monoclinic ZrTi$_{3}$N$_{4}$ [No. 12] by DFT-PBEsol => density of states N(E) averaged over approximately E$_{F}$ ± 0.2 eV 0.403 states/eV per atom
TaNO [C2/m], (001) surface, 12.8 Å film by HSE06@PBE => EA 3.89 eV
CePrH6 [P4/mmm] by DFT-PBE => largest local spin magnetic moment μ$_{spin}$ 2.029 μ_B
orthorhombic In$_{3}$GaP$_{2}$As$_{2}$ [No. 25], neutral In-on-P antisite (next to 2 Ga and 2 In), 32 atoms per supercell by DFT-PBEsol => computed occupied-unoccupied gap 0.000 eV
orthorhombic TiIrSi$_{2}$ (100) [No. 31], thickness t = 7.9 Å by DFT-PBEsol => computed bandgap energy 0.00 eV
cubic IrCoAl$_{2}$ (110) [No. 225], thickness t = 6.2 Å by RPBE => density of states N(E) averaged over approximately E$_{F}$ ± 0.2 eV 0.726 states/eV per atom
monoclinic Bi$_{2}$Sb$_{2}$Se$_{3}$Te$_{3}$ [No. 6] by PBE+D3(BJ) => cell parameter a 7.280 Å, b-axis length 4.204 Å, lattice constant c 10.08 Å, density ρ 7.106 g/cm3, average distance from each atom to its closest neighbor 2.905 Å, conventional-cell β 103.9 degrees
tetragonal CuBiOTe (100) [No. 129], thickness t = 8.1 Å by DFT-PBE => surface energy per unit area 0.26 J/m2
monoclinic ZrTiSi$_{2}$ (010) [No. 11], thickness t = 5.6 Å by DFT-PBEsol => work function Φ 3.96 eV
Bi4SeS5 [Pm] by PBE+D3(BJ) => density ρ 6.878 g/cm3, average distance from each atom to its closest neighbor 2.786 Å, cell parameter a 6.985 Å, b-axis length 4.032 Å, lattice constant c 9.503 Å, conventional-cell β 104.1 degrees
trigonal PbSiC$_{2}$ (11$\bar{2}$0) [No. 156], thickness t = 5.1 Å by DFT-PBE => surface energy per unit area 1.06 J/m2
B2NP [R3m], (11-20) surface, 8.7 Å film by DFT-PBEsol => surface energy per unit area 0.63 J/m2
LiCrSSe [R3m], (11-20) surface, 3.6 Å film by vdW-DF-cx => largest local spin magnetic moment μ$_{spin}$ 2.916 μ_B
ZrTiGe2Si2 [C2], (100) surface, 6.6 Å film by DFT-PBEsol => surface energy per unit area 1.73 J/m2
trigonal In$_{2}$AsP (11$\bar{2}$0) [No. 156], thickness t = 4.2 Å by DFT (LDA) => surface energy per unit area 0.56 J/m2
orthorhombic Ti$_{2}$HgSn [No. 47] by PET-OMat-S (machine-learned potential) => volume 19.1 Å³ per atom
rhombohedral PbZnSeTe [No. 160], sheet, 1L nanosheet by PET-MAD-S 1.6+D3(BJ) (machine-learned potential) => formation enthalpy -0.34 eV/atom
2H-molybdenum ditelluride [No. 194], sheet, 1L nanosheet by LDA (VWN) => hole effective mass (harmonic mean over directions) 0.667 m₀
orthorhombic Be$_{2}$ZnCdSe$_{3}$Te [No. 25] by PBE0@PBE => computed bandgap energy 2.48 eV
Y2Sc3N5 [C2/m], Zr substituting for Sc (site 1 of 2), 1 in 9 by DFT-PBEsol => cell parameter a 10.87 Å, b-axis length 3.280 Å, lattice constant c 8.049 Å, average distance from the impurity site to the 6 nearest atoms 2.260 Å, relative variation of the volume per atom -0.021 %
gallium nitride (GaN), (10$\bar{1}$0) slab, thickness t = 8.3 Å by DFT-PBEsol => surface energy per unit area 1.75 J/m2
LiC [Immm], Ca substituting for Li, 1 in 16 by optB86b-vdW (remark: doubtful: it includes the strain energy of another functional's geometry) => substitution energy 0.86 eV
trigonal InGaN$_{2}$ [No. 156], neutral Li in an interstitial position, 36-atom supercell, +1% in-plane biaxial strain, (0001)-oriented in the ordered crystal's frame, pure-element reservoirs by SevenNet-0 (machine-learned potential) => formation energy 0.09 eV
tetragonal In$_{3}$PSb$_{2}$ (100) [No. 119], thickness t = 6.8 Å by PBE+D3(BJ) (remark: doubtful: it includes the strain energy of another functional's geometry) => surface energy per unit area 0.63 J/m2
tetragonal tin monophosphide (100), thickness t = 7.6 Å by PW91 => density of states N(E) averaged over approximately E$_{F}$ ± 0.2 eV 0.406 states/eV per atom
rock-salt potassium fluoride (110), thickness t = 3.8 Å by PW91 (remark: doubtful: it includes the strain energy of another functional's geometry) => surface energy per unit area 0.34 J/m2
orthorhombic HfTiSi$_{2}$ (100) [No. 31], thickness t = 3.7 Å by DFT-PBEsol => work function Φ 4.21 eV
Sr2CuO2I2 [I4/mmm], sheet, 1 layer by PBE+D3(BJ) => work function Φ 5.98 eV
gallium phosphide (GaP) by DFT (LDA) => highest phonon frequency at q = 0 for the cell used in the calculation 373.0 1/cm, isotropic shear modulus μ (Hill approximation) 56.44 GPa, VRH-averaged elastic modulus E 140.1 GPa, elastic constant C$_{11}$ 143.2 GPa, elastic constant C$_{12}$ 63.66 GPa, elastic constant C$_{44}$ 71.35 GPa [measured: shear modulus = 58 GPa (zincblende, isotropic polycrystal average), Young's modulus = 142 GPa, C11 = 141.2 GPa (zincblende, single crystal, 300 K, n-type, 1-8e16 cm-3), C12 = 63 GPa (cubic, single crystal, 298 K), C44 = 70.33 GPa (single crystal, 300 K)]
cubic Rb$_{2}$KScH$_{6}$ [No. 225] by DFT-PBE => cell parameter a 9.167 Å, density ρ 2.251 g/cm3, average distance from each atom to its closest neighbor 2.306 Å, minimum nearest-neighbour distance 1.994 Å
orthorhombic FePtPdNi [No. 47] by DFT-PBEsol => density of states N(E) averaged over approximately E$_{F}$ ± 0.4 eV 0.984 states/eV per atom, spin polarization around the Fermi energy -53.60 %, largest local spin magnetic moment μ$_{spin}$ 3.123 μ_B
ordered CdSe0.1S0.1Te0.8 [Pm] by DFT-PBE => conduction-band effective mass 0.06 m₀